Calculated properties

r²SCAN gives ZrIrAs (F-43m) (on the lattice of TiIrAs) an average nearest-neighbor distance of 2.557 Å and a mean distance d_avg of the 4 nearest atoms from the Zr site of 2.557 Å.
r²SCAN gives AlNaS2 (C2) (constrained to the NaAlSe2 lattice) an average nearest-neighbor distance of 2.447 Å and a mean distance d_avg of the 2 nearest atoms from the S site of 2.278 Å.
r²SCAN predicts that AuCuTaZn (F-43m) (constrained to the HfAuCuZn lattice) has an average nearest-neighbor distance of 2.750 Å and a mean distance d_avg of the 8 nearest atoms from the Ta site of 2.750 Å.
r²SCAN predicts that LaYRhPd (Amm2) (on the lattice of LaYRhNi) has an average nearest-neighbor distance of 2.796 Å and a mean distance d_avg of the 9 nearest atoms from the Pd site of 2.953 Å.
r²SCAN gives LaAg3Si2 (Cmmm) (on the lattice of LaAg3Al2) an average nearest-neighbor distance of 2.823 Å and a mean distance d_avg of the 8 nearest atoms from the Si site of 2.757 Å.
r²SCAN predicts that CuPSnTe (R3m) (constrained to the CuSnAsTe lattice) has an average nearest-neighbor distance of 2.438 Å and a P-site bond distance averaged over the first neighbor shell of 2.248 Å.
r²SCAN predicts that Ba3Se2Te (P-3m1) (constrained to the Sr3Se2Te lattice) has an average nearest-neighbor distance of 3.189 Å and a mean distance d_avg of the 6 nearest atoms from the Ba site of 3.213 Å.
r²SCAN gives Ag3FSe (R3) (constrained to the Ag3SF lattice) an average nearest-neighbor distance of 2.316 Å and a mean distance d_avg of the 6 nearest atoms from the Se site of 2.595 Å.
r²SCAN gives LiTiPtAl (F-43m) (on the lattice of LiTiPtIn) an average nearest-neighbor distance of 2.741 Å and a mean distance d_avg of the 8 nearest atoms from the Al site of 2.741 Å.
r²SCAN predicts that AgPd2Sn (P4/mmm) (constrained to the Au2AgSn lattice) has an average nearest-neighbor distance of 2.857 Å and a mean distance d_avg of the 10 nearest atoms from the Pd site of 2.949 Å.
HSE predicts that ordered GaAs0.25P0.25Sb0.5 (I-4) (uniaxial ε_[100] = +1.5%, ε_⊥ = 0) has an average nearest-neighbor distance of 2.477 Å, a minimum first-shell coordination distance d_min of Ga of 2.405 Å and a maximum distance from Ga to its first-shell neighbors of 2.661 Å.
r²SCAN predicts that Mg3S4Sn (P4/mmm) ([100]–[001] shear strain: +1.8%) has an average nearest-neighbor distance of 2.589 Å, a minimum first-shell coordination distance d_min of S of 2.530 Å and a maximum distance from S to its first-shell neighbors of 2.814 Å.
r2SCAN+D3(BJ) gives ScBiO2I2 (P4mm) (on the lattice of YBiO2I2) an average nearest-neighbor distance of 2.594 Å and a mean distance d_avg of the 4 nearest atoms from the Sc site of 2.166 Å.
HSE predicts that magnesium cyanamide (P6_3/mmc) (uniaxial ε_[1-100] = -3.6%, ε_⊥ = 0) has an average nearest-neighbor distance of 1.451 Å, a minimum first-shell coordination distance d_min of N of 1.219 Å and a maximum distance from N to its first-shell neighbors of 1.219 Å.
r2SCAN+rVV10 gives AlSnSbTe4 (R3m) (on the lattice of ScSnSbTe4) an average nearest-neighbor distance of 2.963 Å and a mean distance d_avg of the 6 nearest atoms from the Al site of 2.907 Å.
r²SCAN predicts that Ti2S (P-3m1) (on the lattice of Zr2S) has an average nearest-neighbor distance of 2.604 Å and a mean distance d_avg of the 3 nearest atoms from the Ti site of 2.604 Å.
r²SCAN predicts that half-Heusler GeHfPt (+2.4% biaxial strain parallel to (111), zero out-of-plane strain) has an average nearest-neighbor distance of 2.665 Å, a minimum first-shell coordination distance d_min of Ge of 2.661 Å and a maximum distance from Ge to its first-shell neighbors of 2.708 Å.
r²SCAN predicts that Rb3Tl2InO6 (C2/m) (on the lattice of Cs3Tl2InO6) has an average nearest-neighbor distance of 2.459 Å and a mean distance d_avg of the 6 nearest atoms from the Rb site of 2.976 Å.
r2SCAN+D3(BJ) gives InSbTe3 (R3m) ([1-100]–[0001] shear strain: +4.5%) an average nearest-neighbor distance of 2.947 Å, a minimum first-shell coordination distance d_min of In of 2.880 Å and a maximum distance from In to its first-shell neighbors of 3.268 Å.
r²SCAN gives C4HfTaW2 (Cmmm) (constrained to the HfTaNb2C4 lattice) an average nearest-neighbor distance of 2.241 Å and a mean distance d_avg of the 6 nearest atoms from the W site of 2.256 Å.
r²SCAN gives HfPbO4 (Pmmm) (on the lattice of HfSnO4) an average nearest-neighbor distance of 2.050 Å and a mean distance d_avg of the 6 nearest atoms from the Pb site of 2.094 Å.
r²SCAN gives SrPd2SiP (I4mm) (on the lattice of SrPd2GeP) an average nearest-neighbor distance of 2.592 Å and a mean distance d_avg of the 5 nearest atoms from the Si site of 2.468 Å.
r²SCAN predicts that Sr2Pd2Ag (Immm) (+2.25% shear strain between [010] and [100]) has an average nearest-neighbor distance of 2.903 Å, a minimum first-shell coordination distance d_min of Ag of 2.765 Å and a maximum distance from Ag to its first-shell neighbors of 2.798 Å.
r²SCAN gives ordered PdIn0.5Ga0.5 (Fm-3m) (constrained to the Pd2InAl lattice) an average nearest-neighbor distance of 2.744 Å and a mean distance d_avg of the 8 nearest atoms from the Ga site of 2.744 Å.